1. Zn4InGaO7 in #194, +2.4% isotropic strain within the (0001) plane: r²SCAN lowest zone-center optical phonon frequency (negative if imaginary) 27.06 1/cm, average ε∞ 4.212, directionally averaged long-wavelength refractive index 2.052
2. KRbNa2S2 in #99: PBEsol lowest zone-center optical phonon frequency (negative if imaginary) 78.04 1/cm, average ε∞ 3.648, directionally averaged long-wavelength refractive index 1.910, linear birefringence (e-ray index minus o-ray index) 0.006
3. MgPt2Ni in Cmmm, +4.5% shear strain between [010] and [100]: MACE-MPA-0 (machine-learned potential) lowest zone-center optical phonon frequency (negative if imaginary) 59.25 1/cm
4. stannite-type Cu2HgSnSe4, shear strain of +3% between the [001] and [110] directions: r²SCAN lowest zone-center optical phonon frequency (negative if imaginary) 35.83 1/cm
5. Mg2ScPd2 in #12: PBEsol lowest zone-center optical phonon frequency (negative if imaginary) 84.59 1/cm
6. RuCu3 in Pm-3m: HSE06 lowest zone-center optical phonon frequency (negative if imaginary) 161.1 1/cm
7. FeAlO4 in #14, in the unit cell of RuAlO4: PBEsol lowest zone-center optical phonon frequency (negative if imaginary) 109.1 1/cm
8. Co6Zn3Si2Ge in Cmmm, -1% biaxial strain in the (001) plane: SevenNet-0 (machine-learned potential) lowest zone-center optical phonon frequency (negative if imaginary) 90.03 1/cm